Calculated properties

Cu₃Co (I4/mmm, tetragonal)
functional: HISS
N(E) within ~0.2 eV of E_F: 0.217 states/eV per atom
spin polarisation of the electronic states near the Fermi level: -5.84 %
largest on-site spin moment: 1.949 Bohr magnetons

GaAl2S3 (C2/m)
functional: HSE06+D3
volume: 22.6 Å³/atom

ordered Mg₀.₄Hg₀.₄Zn₀.₂Te (I4̄m2, tetragonal), -1% biaxial strain in the (001) plane
functional: r²SCAN
m_h* (harmonic average over directions): 0.245 mₑ
elastic strain energy: 0.852 meV per atom
mean biaxial stress (tension positive): -0.433 GPa

C₁₆H₃₀Si₂ (P1̄, triclinic)
functional: PET-OMAD-S+D3(BJ) (machine-learned potential)
remark: without LO-TO splitting
highest Γ-point phonon frequency: 3051 cm-1

C₁₀H₁₈ (P2₁/c, monoclinic), at 1 GPa
functional: SCC-DFTB+LJ (tight binding)
remark: doubtful
m_h* (harmonic average over directions): 5.099 mₑ

CFN (I4mm), at 2 GPa
functional: PET-OMAD-S+D3(BJ) (machine-learned potential)
volume: 14.2 Å³/atom

Ga₂Pd₅Sr (Immm, orthorhombic), +2.4% biaxial strain in the (100) plane, other dimensions held
functional: r²SCAN+D3(BJ)
N(E) within ~0.2 eV of E_F: 0.300 states/eV per atom

SnGeSeTe (R-3m), R-3m order with 38% unlike pairs
functional: SOGGA
remark: doubtful: it includes the strain energy of another functional's geometry
enthalpy of formation: -0.25 eV/atom

CrCa₂O₃Br (P4/nmm, tetragonal)
functional: LDA+U
remark: not the ground state
magnetic moment: 0.43 μB per atom

AlLiNb₄C₂ (P6̄m2, hexagonal)
functional: r²SCAN
N(E) within ~0.2 eV of E_F: 0.485 states/eV per atom

W₃V₂Nb₃ (Immm, orthorhombic)
functional: HSE
enthalpy of formation: -0.02 eV/atom

IrW₃ (Pm3̄n, cubic)
functional: LAK
volume: 16.0 Å³/atom

Cu₅Co₂ (R3̄m, rhombohedral)
functional: EAM (force field)
min. optical phonon freq. at Γ (imag. as negative): 47.66 cm-1

Au₄Hf (I4/mmm, tetragonal)
functional: r²SCAN
N(E) within ~0.2 eV of E_F: 0.355 states/eV per atom

PbGeAs2 (Fdd2)
functional: GGA-PBEsol
remark: doubtful
lattice parameter c: 8.930 Å

La₂MgCaO₅ (Immm, orthorhombic)
functional: HSE
calculated direct gap E_g,dir: 4.339 eV